First-principles data

[HSE06 on r2SCAN geometries] InGaZnO4 in a low-density amorphous state at 5.53 g/cm³, O atom (bonded to 1 In, 1 Ga and 1 Zn; 2.74 Å from the defect) at an O vacancy holding one H (charge -1; as H on metal; the missing O was bonded to 2 In and 1 Ga; nearest metals Ga at 2.0 Å, In at 2.6 Å, In at 2.9 Å, Ga at 2.9 Å and Zn at 3.3 Å) (remark: such values missed their lab check; a learned potential made the glass; metals trap two of the electrons, and in HSE06 such forms are almost never as stable as charge +1): nuclear quadrupole coupling constant C_Q of ¹⁷O = -3.55 MHz
[r2SCAN with semicore states] amorphous In-Ga-Zn oxide (In:Ga:Zn = 1:3:2), O atom (bonded to 2 Ga and 1 Zn at 1.83 to 2.00 Å), defect-free, quenched sample 4 (remark: such values missed their lab check; a learned potential made the glass): nuclear quadrupole coupling constant C_Q of ¹⁷O = 5.66 MHz
[LAK on r2SCAN geometries] amorphous In-Ga-Zn oxide (In:Ga:Zn = 10:1:1), O atom (bonded to 4 In; 2.95 Å from the defect) at an O vacancy holding one H (charge +1; as H on metal; the missing O was bonded to 2 In, 1 Ga and 1 Zn; nearest metals In at 2.1 Å, Zn at 2.2 Å, In at 2.2 Å, Ga at 2.4 Å and In at 3.6 Å) (remark: such values missed their lab check; a learned potential made the glass): nuclear quadrupole coupling constant C_Q of ¹⁷O = 1.84 MHz
[LAK on r2SCAN geometries] amorphous multicomponent oxide with In, Ga and Zn cations in a mole ratio of 2:1:2, O atom (bonded to 3 In and 1 Zn; 2.88 Å from the defect) at an O vacancy holding two H (charge +2; as one H on metal and a hydroxyl; the missing O was bonded to 2 In, 1 Ga and 1 Zn; nearest metals Zn at 1.9 Å, In at 2.2 Å, Ga at 2.4 Å, In at 2.6 Å and Zn at 3.2 Å) (remark: such values missed their lab check; a learned potential made the glass): nuclear quadrupole coupling constant C_Q of ¹⁷O = 3.10 MHz
[HSE06 on r2SCAN geometries] amorphous-phase Ga2O3, O atom (bonded to 3 Ga; 3.75 Å from the defect) at an O vacancy holding two H (charge 0; as two H on metals; the missing O was bonded to 3 Ga; nearest metals Ga at 1.6 Å, Ga at 1.8 Å, Ga at 2.7 Å, Ga at 2.8 Å and Ga at 3.4 Å) (remark: such values missed their lab check; a learned potential made the glass): nuclear quadrupole coupling constant C_Q of ¹⁷O = 6.10 MHz
[LAK on r2SCAN geometries] a-GaZnO (Ga:Zn = 1:5), O atom (bonded to 1 Ga and 3 Zn; 3.85 Å from the defect) at interstitial H (charge -1; as a hydroxyl; nearest metals Zn at 2.5 Å, Zn at 2.5 Å, Zn at 2.6 Å, Zn at 2.6 Å and Zn at 3.1 Å) (remark: such values missed their lab check; a learned potential made the glass; metals trap two of the electrons, and in HSE06 such forms are almost never as stable as charge +1; includes a lasting rearrangement of the glass): nuclear quadrupole coupling constant C_Q of ¹⁷O = 3.30 MHz
[r2SCAN] a-InZnO (In:Zn = 1:3), O atom (bonded to 1 In and 3 Zn; to 1 In and 4 Zn without the defect; 3.90 Å from the defect) at interstitial H (charge -1; as H on metal; nearest metals Zn at 1.6 Å, Zn at 1.9 Å, In at 2.7 Å, Zn at 2.9 Å and Zn at 2.9 Å) (remark: such values missed their lab check; a learned potential made the glass; usually not the lowest form at this charge; includes a lasting rearrangement of the glass): nuclear quadrupole coupling constant C_Q of ¹⁷O = 2.80 MHz, quadrupole asymmetry parameter η = 0.46
[HSE06 on r2SCAN geometries] amorphous multicomponent oxide with In, Ga and Zn cations in a mole ratio of 2:1:1, O atom (neighbours Zn at 1.86 Å (which has 3 O), In at 2.19 Å (5 O), In at 2.28 Å (5 O), In at 2.47 Å (6 O); 3.86 Å from the defect) at an O vacancy (charge 0; the missing O was bonded to 3 In and 1 Ga; nearest metals In at 1.5 Å, In at 1.9 Å, Ga at 2.4 Å, In at 2.8 Å and Zn at 3.2 Å) (remark: such values missed their lab check; a learned potential made the glass; includes a lasting rearrangement of the glass): nuclear quadrupole coupling constant C_Q of ¹⁷O = -2.03 MHz, quadrupole asymmetry parameter η = 0.71
[r2SCAN] amorphous multicomponent oxide with In, Ga and Zn cations in a mole ratio of 1:1:4, O atom (bonded to 1 In, 1 Ga and 1 Zn; 2.87 Å from the defect) at interstitial H (charge -1; as a hydroxyl; nearest metals Zn at 2.2 Å, Zn at 2.3 Å, In at 2.5 Å, Zn at 2.7 Å and Zn at 2.9 Å) (remark: such values missed their lab check; a learned potential made the glass; metals trap two of the electrons, and in HSE06 such forms are almost never as stable as charge +1; includes a lasting rearrangement of the glass): nuclear quadrupole coupling constant C_Q of ¹⁷O = 4.73 MHz, quadrupole asymmetry parameter η = 0.13
[HSE06 on r2SCAN geometries] amorphous multicomponent oxide with In, Ga and Zn cations in a mole ratio of 2:2:1, O atom (bonded to 1 In and 2 Ga; 3.14 Å from the defect) at interstitial H (charge -1; as H on metal; nearest metals In at 1.7 Å, In at 3.1 Å, In at 3.2 Å, Ga at 3.4 Å and Ga at 3.5 Å) (remark: such values missed their lab check; a learned potential made the glass; usually not the lowest form at this charge; includes a lasting rearrangement of the glass): nuclear quadrupole coupling constant C_Q of ¹⁷O = 5.97 MHz
[HSE06 on r2SCAN geometries] amorphous multicomponent oxide with In, Ga and Zn cations in a mole ratio of 4:2:3, O atom (bonded to 1 In, 1 Ga and 1 Zn; 3.55 Å from the defect) at interstitial H (charge -1; as H on metal; nearest metals In at 1.7 Å, In at 2.4 Å, In at 3.1 Å, Zn at 3.3 Å and Zn at 3.6 Å) (remark: such values missed their lab check; a learned potential made the glass; usually not the lowest form at this charge): nuclear quadrupole coupling constant C_Q of ¹⁷O = 4.98 MHz
[LAK on r2SCAN geometries] amorphous In-Ga oxide (In:Ga = 1:2), O atom (bonded to 2 In and 1 Ga at 1.88 to 2.33 Å), defect-free, quenched sample 2 (remark: such values missed their lab check; a learned potential made the glass; the sign means little, as η is near 1): nuclear quadrupole coupling constant C_Q of ¹⁷O = 4.51 MHz
[r2SCAN] amorphous In-Ga-Zn oxide (In:Ga:Zn = 4:1:1), O atom (bonded to 2 In and 1 Ga; to 2 In, 1 Ga and 1 Zn without the defect; 2.49 Å from the defect) at an O vacancy (charge +2; the missing O was bonded to 3 In and 1 Ga; nearest metals Ga at 1.6 Å, In at 2.1 Å, In at 2.5 Å, In at 2.8 Å and In at 3.3 Å) (remark: such values missed their lab check; a learned potential made the glass): nuclear quadrupole coupling constant C_Q of ¹⁷O = 5.82 MHz, quadrupole asymmetry parameter η = 0.73
[r2SCAN] a-InGaO (In:Ga = 1:5), O atom (bonded to 3 Ga; 3.96 Å from the defect) at interstitial H (charge -1; as a hydroxyl; nearest metals Ga at 2.5 Å, In at 2.6 Å, Ga at 2.7 Å, Ga at 3.0 Å and Ga at 3.1 Å) (remark: such values missed their lab check; a learned potential made the glass; metals trap two of the electrons, and in HSE06 such forms are almost never as stable as charge +1): nuclear quadrupole coupling constant C_Q of ¹⁷O = 6.79 MHz, quadrupole asymmetry parameter η = 0.27
[HSE06 on r2SCAN geometries] amorphous multicomponent oxide with In, Ga and Zn cations in a mole ratio of 5:1:6, O atom (bonded to 2 In and 2 Zn; 2.91 Å from the defect) at an O vacancy holding two H (charge 0; as two H on metals; the missing O was bonded to 3 In; nearest metals In at 2.0 Å, In at 2.4 Å, In at 2.5 Å, In at 2.6 Å and In at 3.1 Å) (remark: such values missed their lab check; a learned potential made the glass; includes a lasting rearrangement of the glass): nuclear quadrupole coupling constant C_Q of ¹⁷O = 1.27 MHz
[LAK on r2SCAN geometries] amorphous multicomponent oxide with In, Ga and Zn cations in a mole ratio of 1:1:2, O atom (bonded to 1 In, 1 Ga and 1 Zn; 3.07 Å from the defect) at an O vacancy holding two H (charge +2; as one H on metal and a hydroxyl; the missing O was bonded to 3 In and 1 Zn; nearest metals Zn at 1.9 Å, In at 2.0 Å, In at 2.3 Å, In at 2.9 Å and Zn at 3.7 Å) (remark: such values missed their lab check; a learned potential made the glass): nuclear quadrupole coupling constant C_Q of ¹⁷O = 5.49 MHz